Simulation summary

We ran GAM on a neutral Sb vacancy (site 1 of 3) in InGa5As3Sb3 (Pmm2) (24-atom cell, from the pure elements) and found that its formation energy is 1.71 eV.
We ran HSE06 on a neutral H interstitial in SnSi2 (P2/m) (24-atom cell, Si-rich) (remark: doubtful: it includes the strain energy of another functional's geometry) and found that its formation energy is 1.46 eV.
We ran r²SCAN on a neutral selenium-site vacancy (site 3 of 3) in Hf2Sn2S5Se3 (#6) (24-atom cell, from the pure elements) (remark: doubtful: it includes the strain energy of another functional's geometry) and found that its formation energy is 3.95 eV.
We ran HSE06 on a neutral O interstitial in MgCd2S2Te (P3m1) (24-atom cell, from the pure elements) (remark: doubtful: it includes the strain energy of another functional's geometry) and found that its formation energy is -0.53 eV.
When a neutral lead-site vacancy in KPbP (#186) (24-atom cell, from the pure elements) is calculated with vdW-DF2 (remark: doubtful: it includes the strain energy of another functional's geometry), the formation energy is 2.10 eV.
We ran r2SCAN+rVV10 on a neutral oxygen-site vacancy (site 1 of 3) in Sr2MnSi2O7 melilite (48-atom cell, from the pure elements) (remark: doubtful: it includes the strain energy of another functional's geometry) and found that its formation energy is 5.82 eV.
When a neutral lanthanum-site vacancy in La2ScPd4Si3 (#115) (30-atom cell, from the pure elements) is calculated with HSE06 (remark: doubtful: it includes the strain energy of another functional's geometry), the formation energy is 4.02 eV.
When a neutral tungsten-on-molybdenum antisite (next to 1 Ge and 9 Si) in W2Mo2GeSi7 (#99) (48-atom cell, from the pure elements) is calculated with HSE06 (remark: doubtful: it includes the strain energy of another functional's geometry), the formation energy is 0.56 eV.